Within rev-vdW-DF2, the (100) surface of CsCNS (Pnma) (11.9 Å film) is found to have an electron affinity of 1.61 eV. Within PBE+D3(BJ), a two-dimensional structure of Bi5SbSeTe8 (Cm) (thickness of 2 layers) is found to have a cleavage energy of 0.45 J/m2. A neutral Li vacancy defect (next to 1 Bi, 10 Li and 3 Sb) in Li6SbBi (R-3m) (-0.5% equibiaxial strain in (0001) ∥ cubic {111}, supercell size: 32 atoms) was studied in B3LYP, where its calculated gap between filled and empty levels equals 0.000 eV. A two-dimensional structure of ε-GaTe (P-6m2) (thickness of 3 layers) was studied in DFT-LDA, where its cleavage energy equals 0.19 J/m2.